IrB3 (space group P-6m2), neutral Ir vacancy, 72-atom cell, Ir-rich
functional: r²SCAN
remark: doubtful
defect formation energy: 0.0 eV

tetragonal BaAgAlGe₂ (space group I4̄m2, no. 119), neutral Ge_Al defect, 25-atom supercell, elemental reference states
functional: SevenNet-0 (machine-learned potential)
defect formation energy: 0.4 eV

tetragonal Zr₄PtSi (space group P4/mcc, no. 124), neutral Ptᵢ defect, 24-atom supercell, elemental reference states
functional: r²SCAN
defect formation energy: 1.5 eV

orthorhombic RuIr₅ (space group Cmmm, no. 65), neutral V_Ru defect, in the ruthenium-rich limit, using a cell of 36 atoms
functional: r²SCAN
remark: doubtful
defect formation energy: 2.2 eV

HfZr3S7Se (space group P3m1), neutral Zr vacancy (site 1 of 3), 36-atom cell, from the pure elements
functional: SevenNet-0+D3(BJ) (machine-learned potential)
defect formation energy: 6.4 eV

Ta3Pd2 (space group I4/mmm), neutral Pd vacancy, 25-atom cell, Pd-rich
functional: DFT-LDA
remark: doubtful: it includes the strain energy of another functional's geometry
defect formation energy: 2.9 eV

hexagonal Ta₂IrGa₃ (space group P6₃/mmc, no. 194), neutral V_Ga defect, 36-atom supercell, elemental reference states
functional: N12
remark: doubtful: it includes the strain energy of another functional's geometry
defect formation energy: 1.8 eV

tetragonal Zr₆Pb₂O (space group P4/mnc, no. 128), neutral V_Pb defect, 36-atom supercell, elemental reference states
functional: BEEF-vdW
remark: doubtful: it includes the strain energy of another functional's geometry
defect formation energy: 2.9 eV

Rb2Zn2OS2 (space group C2/m), neutral Rb vacancy, 28-atom cell, from the pure elements
functional: GAM
remark: doubtful: it includes the strain energy of another functional's geometry
defect formation energy: 2.8 eV

monoclinic Au₅Cu₇ (space group C2/m, no. 12), neutral V_Cu defect (site 3 of 4), in the copper-rich limit, using a cell of 36 atoms
functional: r²SCAN
defect formation energy: 0.8 eV

tetragonal MgAg₆Al (space group P4/mmm, no. 123), neutral Ag_Al defect, 32-atom supercell, elemental reference states
functional: r²SCAN
defect formation energy: 0.1 eV

In5Al2As4Sb3 (space group Cm), neutral Sb vacancy (next to 1 Al and 3 In), 28-atom cell, from the pure elements
functional: r²SCAN
defect formation energy: 2.7 eV

trigonal W₂Mo₂S₅Te₃ (space group P3m1, no. 156), neutral V_Te defect (site 2 of 3), 48-atom supercell, elemental reference states
functional: GGA-PBEsol
remark: doubtful: it includes the strain energy of another functional's geometry
defect formation energy: 1.7 eV

La4Ge3 (space group I-43d), neutral H interstitial, 28-atom cell, La-rich
functional: r²SCAN
defect formation energy: -0.2 eV

Mg3Y3IrPt2 (space group P31m), neutral N interstitial, 27-atom cell, from the pure elements
functional: SevenNet-l3i5 (machine-learned potential)
defect formation energy: -1.2 eV

Nb2WReSe8 (space group Pmm2), neutral Se vacancy (site 3 of 4), 24-atom cell, from the pure elements
functional: r²SCAN
remark: doubtful: it includes the strain energy of another functional's geometry
defect formation energy: 2.9 eV

tetragonal Zr₂InGa₂ (space group P4/mbm, no. 127), neutral Zrᵢ defect, 30-atom supercell, elemental reference states
functional: GGA-PBEsol
defect formation energy: 0.3 eV

rhombohedral YScAsSe (space group R3m, no. 160), neutral V_Se defect, 52-atom supercell, elemental reference states
functional: PET-OMat-S (machine-learned potential)
defect formation energy: 4.2 eV

monoclinic In₃Al₂Sb₅ (space group Cm, no. 8), neutral In_Sb defect (site 3 of 3), 30-atom supercell, elemental reference states
functional: HSE
remark: doubtful: it includes the strain energy of another functional's geometry
defect formation energy: 2.3 eV

trigonal TaSn₂S₂Se₄ (space group P3m1, no. 156), neutral V_Se defect (site 2 of 4), 36-atom supercell, elemental reference states
functional: r²SCAN
remark: doubtful: it includes the strain energy of another functional's geometry
defect formation energy: 1.5 eV

rhombohedral La₄AsTe₃ (space group R3̄m, no. 166), neutral V_Te defect (site 1 of 2), 32-atom supercell, elemental reference states
functional: HSE
remark: doubtful: it includes the strain energy of another functional's geometry
defect formation energy: 4.2 eV

monoclinic Hf₃Rh₂NiInAl₂ (space group Cm, no. 8), neutral Hf_Al defect, 27-atom supercell, elemental reference states
functional: r²SCAN
defect formation energy: 1.3 eV

Ca2IrAgC (space group P4/mmm), neutral Xe interstitial, 30-atom cell, from the pure elements
functional: HSE
remark: doubtful: it includes the strain energy of another functional's geometry
defect formation energy: 5.0 eV

monoclinic Zn₃AsBr₂I (space group Pm, no. 6), neutral V_Zn defect (next to 1 As, 1 Br and 2 I), 28-atom supercell, elemental reference states
functional: GGA-PBEsol
defect formation energy: 1.6 eV

tetragonal CaFe₂SiP (space group I4mm, no. 107), neutral Si_Fe defect, 25-atom supercell, elemental reference states
functional: HSE
remark: doubtful: it includes the strain energy of another functional's geometry
defect formation energy: 0.2 eV

monoclinic RuOsTe₄ (space group P2/m, no. 10), neutral Te_Os defect, 24-atom supercell, elemental reference states
functional: r2SCAN+rVV10
remark: doubtful: it includes the strain energy of another functional's geometry
defect formation energy: 4.2 eV

orthorhombic In₅GaP₆ (space group C222, no. 21), neutral Pᵢ defect, 24-atom supercell, elemental reference states
functional: r²SCAN
defect formation energy: 3.5 eV

triclinic In₆P₂As₃Sb (space group P1, no. 1), neutral Sb_As defect (site 2 of 3), 24-atom supercell, elemental reference states
functional: HSE
defect formation energy: 0.5 eV

Ni4Cu3Al (space group Pmm2), neutral Ni-on-Al antisite, 32-atom cell, from the pure elements
functional: GGA-PBEsol
defect formation energy: 0.7 eV

tetragonal Y₂Ni₄ZnAs₃ (space group P4̄m2, no. 115), neutral Niᵢ defect, 30-atom supercell, elemental reference states
functional: r2SCAN-L
remark: doubtful: it includes the strain energy of another functional's geometry
defect formation energy: 2.1 eV

tetragonal HfSnO₄ (space group I4̄m2, no. 119), neutral V_Hf defect, 30-atom supercell, elemental reference states
functional: DFT-LDA
remark: doubtful: it includes the strain energy of another functional's geometry
defect formation energy: 19.1 eV

tetragonal Hf₂TaPt₉ (space group P4/mmm, no. 123), neutral V_Pt defect (site 2 of 4), 24-atom supercell, elemental reference states
functional: GGA-PBEsol
defect formation energy: 2.1 eV